Calculated properties

| Compound | Symmetry | Method | Result |
|---|---|---|---|
| LiNd$_{2}$HO$_{3}$ | Immm | r2SCAN | hole mass (along a) 0.62 m_e; hole mass (along b) 0.64 m_e |
| C14H13N3O2 | P-1 | r²SCAN+rVV10 | hole mass (at 4° from a) 9.1 m_e; hole mass (at 4° from [1−1−1]) 23 m_e |
| RbReH$_{2}$Cl$_{8}$ | P$\bar{1}$ | r²SCAN+rVV10 | hole mass (at 13° from b) 1.8 m_e; hole mass (at 19° from the normal to the bc plane) 4.2 m_e; hole mass (at 4° from the normal to the ab plane) 12 m_e |
| Tm$_{6}$TeO$_{12}$ | R$\bar{3}$ | r2SCAN | hole mass (in the ab plane) 3.0 m_e; hole mass (along c) 11 m_e |
| NiSeO$_{2}$ | P1 | r²SCAN+U | hole mass (at 12° from a) 0.89 m_e; hole mass (at 12° from the normal to the ac plane) 3.6 m_e; hole mass (at 6° from c) 32 m_e |
| RbSiAsS$_{4}$ | P2$_{1}$/m | r²SCAN+rVV10 | hole mass (at 10° from [10−1]) 2.4 m_e; hole mass (along b) 2.5 m_e; hole mass (at 11° from [101]) 2.7 m_e |
| Ba$_{2}$HoPaSb$_{4}$ | P2/m | r²SCAN+rVV10 | hole mass (at 9° from [101]) 0.20 m_e; hole mass (along b) 0.43 m_e; hole mass (at 6° from [10−1]) 1.9 m_e |
| Mo$_{2}$CrSi$_{6}$ | C222 | r2SCAN | hole mass (along b) 0.45 m_e; hole mass (along c) 0.45 m_e; hole mass (along a) 0.53 m_e |